Calculated properties

compound  space group  system  experiment  theory  theoretical VBM–CBM gap [eV]
trigonal HfZr2C3(10-10)  P-3m1  5.7 Å thick film  -  r2SCAN+rVV10+SOC  0.0
monoclinic HfS2Br2  C2/m  atomically thin sheet, 2L  -  HSE12  3.0
cubic CuGaGe(1 1 0)  F-43m  6.1 Å thick film  -  r2SCAN meta-GGA  0.0
Au2Al  Fm-3m  (110) surface, 12.7 Å film  bulk Au2Al (phase not stated): band gap = 0 eV (metallic, no gap)  HSE06 hybrid DFT  0.0
IrNiCuAl  -  (110)-oriented slab, thickness t ≈ 8 Å  -  r2SCAN meta-GGA  0.0
monoclinic In2Te(1 1 0)  C2/m  12.4 Å thick film  -  HSE06 hybrid DFT  0.0
InGaS2  C2/c  (001) surface, 11.9 Å film  -  r2SCAN+SOC  1.4
monoclinic Rh2CoSe6(1 1 0)  C2/m  7.2 Å thick film  -  HSE06 hybrid DFT  0.0
rhombohedral Sc2BiSe  R3m  -  -  HSE06 hybrid DFT  0.0
tetragonal Na5BrI4  I4/mmm  -  -  HISS+SOC  4.7
hexagonal Na3Ba3As2Bi(10-10)  P-62m  7.1 Å thick film  -  HSE06 hybrid DFT  0.5
rhombohedral Sc4PdZnGa2(11-20)  R-3m  4.7 Å thick film  -  GGA-PBEsol  0.0
Heusler NbCo2Al  Fm-3m  (110) surface, 4.2 Å film  -  HSE12s  0.0
cubic YScIrZn(1 1 0)  F-43m  4.7 Å thick film  -  HSE06 hybrid DFT  0.0
monoclinic K3Mg2ZnAs3O12  C2  -  -  LMBJ  6.7
Pb3Sn3SeTe5  P2/m  -  -  mBEEF  0.0